Formula  Symmetry  Case  Theory  Remark  Result
triclinic C11H6ClO3P  P-1  -  r²SCAN+D3(BJ)  -  cell parameter along the b axis 8.274 Å; c-axis lattice parameter 10.11 Å; D_calc 1.716 g/cm³; mean nearest-neighbour (NN) spacing 1.249 Å; distance from oxygen to the closest atom in its first coordination shell 1.201 Å; distance from oxygen to the furthest atom in its first coordination sphere 1.406 Å
tetragonal Pb4MnSe2Te3  I4mm  (001) plane strained biaxially by +2.4%  GGA-PBEsol  not the ground state  net spin moment 0.5 μB per atom
AgAu5P  P4/mmm  -  r²SCAN  -  formation energy per atom 0.1 eV/atom
orthorhombic BaFeNiP2  F222  -  MGGAC  -  D(E) averaged from about 0.4 eV below to about 0.4 eV above EF 0.506 states/eV per atom; max. atomic spin moment ms 2.370 μB
rhombohedral Ag9Al5Si  R3  -  GGA-PBEsol  -  D(E) averaged from about 0.4 eV below to about 0.4 eV above EF 0.223 states/eV per atom
TiPtAl2  P4/mmm  -  r²SCAN  -  Debye temperature (elastic) 385.1 K
orthorhombic Ta6V2Pd  Immm  -  HSE  -  D(E) averaged from about 0.2 eV below to about 0.2 eV above EF 0.636 states/eV per atom
orthorhombic HfNi5  Cmmm  -  GGA-PBEsol  -  D(E) averaged from about 0.2 eV below to about 0.2 eV above EF 1.029 states/eV per atom